[DFT (r2SCAN)] In substituted at the Ni position in non-crystalline Ni50Zr50, unweighted average over sites (remark: not checked against measurements; a learned potential made the glass; only 2 sites gave a value): substitution energy relative to bulk In and bulk Ni = 1.02 eV
[DFT (r2SCAN)] 2H-MoS2 (space group P63/mmc), Re on Mo's site, net spin 0 μB at charge +1 and 1 μB at charge 0 (remark: from an extrapolated curve; such barriers missed their lab check, and real ones can be far lower): classical electron capture barrier at charge +1 from the configuration coordinate diagram = 0.04 eV
[binary-encounter-Bethe (BEB) theory on G0W0 levels//ωB97X-D3(BJ)] gaseous ZrF, name: zirconium monofluoride (remark: not checked against measurements; a ground state's spin is unsure): electron collisional ionisation rate coefficient in a Maxwellian plasma with kT_e = 2 eV = 2e-15 m³/s, electron collisional ionisation rate coefficient in a Maxwellian plasma with kT_e = 3 eV = 8.1e-15 m³/s, electron collisional ionisation rate coefficient in a Maxwellian plasma with kT_e = 5 eV = 2.9e-14 m³/s, electron collisional ionisation rate coefficient in a Maxwellian plasma with kT_e = 10 eV = 8.8e-14 m³/s
[r²SCAN on HSE06 geometries] gallium nitride, Sc dopant on a Ga site paired with a N interstitial, charge +1, spin 1, about Cs symmetry, nucleus: N with 1 N at 1.26 Å, 1 Ga at 1.93 Å and 1 Sc at 2.12 Å, part of the defect and with the most spin (remark: in a test radical the isotropic part was over 25% off the all-electron value): ¹⁴N isotropic hyperfine coupling constant = 22.6 MHz, nitrogen-14 anisotropic hyperfine parameter (A∥ − a)/2 = -11.8 MHz
[DFT (r2SCAN)] V_O near the interface of an amorphous Al2O3 layer on bixbyite In2O3(001), 1.1 Å deep in the a-Al2O3 layer measured from interface 2, bonded to 3 Al and 1 In (remark: one site in one model; shallow levels aren't counted; a nearby site is lower; a lower state of another sort isn't counted; a lower structure may be missing): stable defect charge q over the entire band gap of bixbyite-type In2O3 = 2 e
[RPBE on r²SCAN geometries] tantalum nitride (space group P-6m2), Fe dopant on a N site (remark: not checked against measurements; may not be converged with the cell's size): defect formation energy of dissolved Fe, chemical potentials set by bulk Fe and N2 = 8.25 eV
[r²SCAN on r²SCAN+rVV10 geometries] proton bound to O at the head-to-tail 90° domain wall on (101) in tetragonal PbTiO3, net defect charge +1, site x = 0, y = 0.5, z = 0.5 in the nonpolar parent's cell, 89 Å² of domain boundary per defect (remark: not checked against measurements; the periodic cell distorts the wall's potential step; uncorrected for its images' field, which can attract the wall; a lower bound): maximum cumulative energy rise as the domain wall passes the defect, easier direction = 0.132 eV, maximum cumulative energy rise as the domain wall passes the defect, harder direction = 0.163 eV
[r²SCAN+rVV10] hydroxylated rutile SnO2(110) with 4.7 terminal OH and 4.7 bridging OH per nm², reaction O-H* + Sn(OtBu)4 → O-Sn(OtBu)3* + tBuOH (first ligand exchange), 1.29 nm² surface cell (remark: sensitive to the slab's thickness): interatomic distance of the newly created Sn-O bond in the reaction product = 2.01 Å
[r²SCAN+rVV10] isolated slab with 6 metal-atom layers built from bulk P21/c Hf0.5Zr0.5O2 in the (-111) orientation, Hf and Zr in alternate planes, with 2 H2O taken up on each face, doped with 2 Gd for Hf and 1 O vacancy per 44 Å² cell, dopants in the outermost cation layer at the face with the higher vacuum level before doping (remark: not checked against measurements): energy of solution of bixbyite Gd2O3 with formation of monoclinic HfO2 = -0.225 eV per Gd
[optB88-vdW//rev-vdW-DF2] surface reaction RuHCl(CO)3* + H* ⟶ RuCl(CO)3* + H2* on the Al/Ru-terminated RuAl(110) slab (remark: the same calculation in rev-vdW-DF2 missed its lab check; only an estimate, as no saddle converged): E_a relative to separately adsorbed reactants = 1.28 eV
[ωB97M-V/SMD//B3LYP-D4] TS1 for aqueous H3PO4-assisted Si–N hydrolysis of the SiCN model cluster SiF3-N(CH3)2, 3 further explicit waters, etchant at 1 mol/L, associative path; at this point: Si-O forms and H transfer: bond order (Wiberg) of the Si–N linkage to the departing fragment = 0.68, IAO-derived charge of the silicon center = 2.08 e, IAO charge q(N) of the leaving atom = -0.63 e, Wiberg bond index (WBI) for the incipient Si–O bond = 0.07
[hybrid DFT (HSE06)] near-interface Si dangling bond with three Si back-bonds at HfO2/Si(001), 0.7 Å into the Si from interface 2, the lower (001) face of Si against HfO2, total charge 0, reaction: Si-H + NH3 → Si-NH2 + H2 (remark: one path at one site in one model; an end point may not be fully relaxed; more than one step, with one saddle converged; not checked against measurements): activation energy of the forward reaction = 1.14 eV
[RPBE//rev-vdW-DF2] reaction ZrCpCl3(g) + 2 SiH4(g) → ZrSi2(s) + CpH(g) + 2 H2(g) + 3 HCl(g) (remark: this method missed its lab check, putting depositions too far uphill): electronic energy change of the reaction, ΔE = 3.39 eV, Gibbs free energy change at 200 °C for gaseous reactants and products each at 1 bar = 1.67 eV, Gibbs free energy change at 300 °C for gaseous reactants and products each at 1 bar = 1.33 eV, Gibbs free energy change at 400 °C for gaseous reactants and products each at 1 bar = 0.99 eV
[DFT (r2SCAN)] HfZrO4 (space group Pc), Sr on Hf's site next to Ti on Hf's site, an ordered alloy, in its lowest form at each charge (remark: not checked against measurements): lowest eigenvalue of the elastic dipole tensor in charge state -2, with the Fermi level at the VBM (positive for lattice expansion) = 11.0 eV, middle of the three eigenvalues of the elastic dipole P, charge state q = -2, Fermi level pinned at the VBM, P > 0 for expansion = 14.8 eV, highest elastic dipole principal value for the defect with charge -2, Fermi level at the top of the valence band (expansion positive) = 23.2 eV
[LAK on r²SCAN geometries] amorphous InGaZnO_x (In/Ga/Zn molar ratio 3/1/1), In atom (bonded to 6 O at 2.09 to 2.49 Å), pristine, quenched model 5 (remark: such values missed their lab check, which had only other elements; a learned potential made the glass): C_Q (e²qQ/h) of ¹¹⁵In = 241 MHz
[PBEsol on HSE06 geometries] 4H-silicon carbide, S dopant on a C site paired with a vacancy on the Si sublattice, 4H polytype, charge -1, spin 1/2, on the hexagonal site of C and the quasi-cubic site of Si, about C1 symmetry, nucleus: Si with 4 C at 1.84 to 1.91 Å, 1.84 Å from the atom with the most spin: atomic spin population (Voronoi partitioning) = 0.007 electrons
[rev-vdW-DF2] N2O* → N2* + O* on Cp-precovered Ir(111) (1.9 Cp/nm²), surface cell area 1.61 nm² (remark: this method missed its lab check on clean surfaces' barriers; the layer rearranges into a lower form than its reference; the layer has a lower arrangement that the search missed; counts from the reactant's rearranged layer; the top may be too high, as its layer is in a higher form than the reactant's): activation energy (E_a) relative to the adsorbed reactant state = 0.12 eV
[r²SCAN + T-matrix] gallium arsenide, C dopant on a Ga site, neutral charge state with 1 unpaired electron (remark: not checked against measurements; leaves out scattering by the defect's spin or reorientation; the change in the bonds probably reaches beyond the atoms calculated): f_res,min from the phonon scattering phase shifts, sharp or broad resonance = 3.5 THz
[HISS] vacant O site near the junction of HfSiO4 with the (001) surface of Si, lower Si(001)/HfSiO4 interface (no. 2), 0.7 Å into the amorphous HfSiO4, site bonded to 2 Hf + 1 Si (remark: one site in one model; a metastable level in HSE06; not converged with the cell's size; a lower structure may be missing; the same calculation in HSE06 missed its lab check): +2/+1 trap level above the silicon valence band edge = 0.22 eV
[HSE06 on r²SCAN geometries] amorphous In-Ga-Zn oxide (In:Ga:Zn = 3:2:1), O atom (neighbours Ga at 2.08 Å (which has 6 O), In at 2.12 Å (6 O), Ga at 2.19 Å (5 O), In at 2.28 Å (6 O); 3.9 Å from the defect) at interstitial H (charge -1; as H on metal; nearest metals Ga at 1.7 Å, Ga at 1.9 Å, Ga at 2.8 Å, Ga at 2.9 Å and In at 3.3 Å) (remark: such values missed their lab check; a learned potential made the glass; usually not the lowest form at this charge): ¹⁷O QCC (C_Q) = -1.72 MHz, quadrupolar asymmetry parameter η_Q = 0.80
[r²SCAN+rVV10] a single Pb adatom on monolayer MoTe2 (remark: this method missed its lab check on barriers): activation energy for adatom hopping along the easiest direction = 0.124 eV
[ωB97M-V//ωB97X-D3(BJ)] gaseous Zr(OMe)3(OMe2), name: (dimethyl ether)trimethoxozirconium (remark: not checked against measurements): IE_ad = 4.22 eV
[rev-vdW-DF2] reaction chd* → cyclo[CH2CHCHCHCHCH]* + H* on Ru(0001) precovered with 1.3 hfac per nm², 1.59 nm² cell, chd: 1,3-cyclohexadiene, hfac: hexafluoroacetylacetonate: C-H bond length in the transition state (breaking bond) = 1.39 Å, ν_imag of the transition state (magnitude, slab frozen) = 572 1/cm, net adsorbate charge at the transition state from Bader analysis = -0.19 e
[DFT (r2SCAN)] β-silicon nitride, Mg dopant on a Si site paired with a Si-on-N antisite defect, charge -1, C1 symmetry, local vibrational mode: the 4th highest of 6, mostly of atoms other than the defect's Mg, in a phonon gap (remark: its lab check passed, but had no case like this; the structure may be metastable in r2SCAN): harmonic wavenumber shift Δν̃ of the ²⁶Mg-labelled defect relative to the ²⁴Mg defect = -1.2 1/cm, isotopic shift in harmonic frequency on replacing ¹⁴N with ¹⁵N at a site 1.92 Å from the defect's Mg = -12.0 1/cm
[DFT-PBEsol] amorphous SiO2 surface carrying 4.1 × 10¹⁴ OH/cm², band of the Si-O stretch of OH bonded to Si (mixed with the bend of OH bonded to Si; motion of the slab's own bonds; the higher in wavenumber of 2 such; one mode per cell) at the reacting site before the step O-H* + SiMe3(NEt2) → O-SiMe2(NEt2)* + CH4, cell area 1.5 nm² (remark: not checked against measurements; one small patch, and a learned potential made the glass): out-of-plane IR intensity per cell = 0.0 km/mol
[hybrid DFT (HSE06)] wurtzite AlN (space group P63mc), Os on Al's site, charge -2, spin 3/2, about C3v symmetry, nucleus: N with 3 Al at 1.82 Å and 1 Os at 2.10 Å, 2.1 Å from the atom with the most spin: ¹⁴N isotropic hyperfine coupling constant = 0.07 MHz, nitrogen-14 anisotropic hyperfine parameter (A∥ − a)/2 = -0.88 MHz, ¹⁴N nuclear quadrupole coupling constant = 1.67 MHz, electric field gradient asymmetry parameter = 0.00, atomic spin population (Voronoi partitioning) = 0.099 electrons, p-orbital spin population in the atom's PAW sphere = 0.025 electrons
[ωB97M-V/SMD//B3LYP-D4 with 12 explicit outer waters plus a DLPNO-CCSD(T) correction found without them] the aqueous equilibrium [Sn(CH3N5)(OH)(H2O)2]⁺ + CH2N5⁻ ⇌ [Sn(CH2N5)(CH3N5)(OH)] + 2 H2O, ligand, in any protonation state: 5-aminotetrazolate (remark: the same calculation in ωB97M-V/SMD missed its lab check; the method's mean absolute error on like measurements is 2.3 log units): log K for binding at 25 °C = 6.3
[HISS] V_O–H complex near the m-HfO2(001)/a-SiO2 interface, m-HfO2 side of interface 1, defect-interface separation 1.5 Å (remark: one site in one model; the defect moves or rebonds away from this site; includes a wider rearrangement of the stack; the same calculation in HSE06 missed its lab check): Fermi level above the monoclinic HfO2 VBM at which charge states +1 and -1 have equal formation energy = 5.36 eV
[DFT (r2SCAN)] gallium phosphide, N dopant on a P site paired with H at an interstitial site, C2v-symmetric defect, net charge -1 (remark: the cell may be too small): average H–Ga bond length (2 bonds of the defect H, 64-site supercell, single k-point) = 1.770 Å, average N–Ga bond length (2 bonds of the defect N, 64-site supercell, single k-point) = 1.997 Å, total magnetic moment (spin contribution) = 0 Bohr magnetons
[HSE06 ΔSCF] Si3N4 on the polar faces of Al0.25Ga0.75N, Ga atom (bonded to 4 N at 1.84 to 1.97 Å; 1.8 Å from the defect's centre; 1.5 Å into the Al0.25Ga0.75N from the interface at the N face (000-1) of Al0.25Ga0.75N) at an N dangling bond (backed by three Ga) (charge -1; 1.0 Å into the Al0.25Ga0.75N from the interface at the N face (000-1) of Al0.25Ga0.75N) in a stack (remark: atoms' shifts narrowly missed their lab check; one small model of the interface): E_B(Ga 2p, with defect) − E_B(Ga 2p, same atom without defect) = -0.97 eV
[PW6B95-D3(BJ)//ωB97X-D3(BJ)] precursor complex in the gas-phase ligand metathesis of WHCl5 with BH3 giving WH2Cl4 and BH2Cl, 2S+1 = 1 (remark: not checked against measurements): relative enthalpy ΔH at 298 K (isolated reactants taken as zero) = -39.4 kJ/mol
[HSE06 (relaxed in HSE06)] F-doped amorphous In-Ga-O (one F_O, In:Ga = 2:1) (remark: a learned potential made the glass; not checked against measurements; a lower hop is often missed; one hop doesn't show how mobile it is; the sites that gave a value needn't be typical): σ(E_a) over sites, lowest single hop of F, q = +1 = 0.74 eV